Simulation summary

non-crystalline HfO2 carrying 6.7 fluorine atoms per nm² of surface, Si atom (bonded to 3 C and Cl) of intact adsorbed SiMe3Cl, areal coverage of 0.84 per square nanometer | r²SCAN ΔSCF on r²SCAN+rVV10 geometries (remark: not checked against measurements; one small patch, and a learned potential made the glass; the surface is metastable, as it has a lower form) | Si 2p3/2 binding energy shift relative to Si bonded to 3 C and one Cl in gas-phase SiMe3Cl 0.31 eV | initial-state effect on the Si 2p3/2 CLBE shift, referenced to Si bonded to 3 C and Cl in SiMe3Cl vapor 1.27 eV | final-state effect in the Si 2p3/2 core-level binding energy shift with respect to Si coordinated to 3 C and Cl in gas-phase TMCS -0.96 eV
(101) surface of α-cristobalite SiO2 with a single-silanol density of 4.9 nm⁻², Si atom (in a molecule with no bond to the surface; bonded to H, 2 O and C) of intact adsorbed SiHMe(OEt)2, areal coverage of 0.61 per square nanometer | r²SCAN ΔSCF on r²SCAN+rVV10 geometries (remark: not checked against measurements) | core-level Si 2p3/2 binding-energy shift (relative to Si bonded to H, 2 O and C in gaseous SiHMe(OEt)2) 0.59 eV | initial-state part of the Si 2p3/2 shift (relative to Si bonded to H, 2 O and C in gaseous SiHMe(OEt)2) 1.19 eV | final-state (screening) part of the Si 2p3/2 shift (relative to Si bonded to H, 2 O and C in gaseous SiHMe(OEt)2) -0.60 eV